crystal  symmetry  system  method  result
Sc2AuSi3  Fmmm  -  r2SCAN meta-GGA  resistivity times mean free path along worst axis 31.5 ×10⁻¹⁶ Ω m²
rhombohedral Ba2Mg12In5  R-3m, #166  -  r2SCAN meta-GGA  colour CIELAB (L*) 89; colour CIELAB (a*) 0.00; colour CIELAB (b*) 0.00; colour CIELAB (C*) 0.00
monoclinic InAlI4  P21/m, #11  -  r2SCAN+rVV10  energy above hull 0.0 meV/atom; cohesive energy 2.73 eV/atom; density 4.38 g/cm³; formation energy with spin-orbit coupling -0.678 eV/atom
cubic Ca3AuO  Pm-3m, #221  -  r2SCAN meta-GGA  bulk modulus 62 GPa
K5Np3O12  P-62m  237Np Mössbauer spectrum  r2SCAN meta-GGA  isomer shift against NpAl2 (Np) -61 mm/s
monoclinic SrPt8P2  C2/m, #12  -  r2SCAN meta-GGA  mean interband ε2 from 800 to 2500 nm 43
monoclinic MnGe2F6  C2/c, #15  -  r2SCAN+U+rVV10  hole mass (at 6° from the normal to the bc plane) 1.4 m_e; hole mass (at 6° from c) 3.4 m_e; hole mass (along b) 4.6 m_e
tetragonal Zr2Pd2Zn  P4/mbm, #127  -  r2SCAN meta-GGA  formation energy -0.6 eV per atom